r²SCAN predicts that Er2LaSi4 [Immm] has a shear modulus G of 65 GPa and an E of 158 GPa.